DFT results

At the DD-RSH-CAM level, Au on Sc's site in cubic Sc2O3 (Ia-3) (on the 24d site with 6 O neighbours at a mean 2.12 Å) (remark: spin-orbit coupling matters here, and is left out; less sure for a partly filled d or f shell; the carriers may be the host's own; a charge may not be stable; the host's gap may be too wide) shows a transition level above valence band (+2/+1) of 1.61 eV and a transition level below conduction band (+2/+1) of 5.66 eV. At the r2SCAN+rVV10 level, polar orthorhombic (Pca21) ZrO2 with La on 6.25% of the cation sites and Cl on 3.12% of the anion sites (σ = 0, Zr30La2O62Cl2 SQS (one configuration), homogeneous P reversal through P4_2/nmc) shows a mean travel of the anions relative to the cations of 0.600 Å and an effective charge of an anion over its travel of -1.87 e. At the HSE06 level, iron on the hafnium site (FeHf) in hafnon (hafnium silicate) (charge +1, spin 7/2, about C1 symmetry, nucleus: O with 1 Si at 1.61 Å and 1 Hf at 2.20 Å, 2.43 Å from the atom with the most spin) shows a principal ¹⁷O hyperfine value (smallest in size) of -3.22 MHz, a principal ¹⁷O hyperfine value (middle in size) of -6.06 MHz, a principal ¹⁷O hyperfine value (largest in size) of -26.8 MHz and a core-polarization part of the isotropic ¹⁷O hyperfine coupling of 7.45 MHz. According to r2SCAN+rVV10, anatase TiO2 co-doped with 1 Be and 1 W on Ti sites per 16 formula units (lowest-energy config. found, stress σ = 0, s.g. P1) (remark: not checked against measurements) has a shortest lattice constant of 3.772 Å, a middle lattice constant of 3.801 Å, a longest lattice constant of 9.466 Å, a volume per formula unit of 33.92 Å³ and a largest displacement from an ideal site of 0.87 Å.